Simulation summary

Crystal & Symmetry & Method & Remark & Energy of mixing from Sr2HfTiO6 and Pb2HfTiO6 in the P4/mmm structure [meV/atom] \\
\hline
SrPbHfTiO6 & Pmmm & DFT-r2SCAN & doubtful: it includes the strain energy of another functional's geometry & -0.565 \\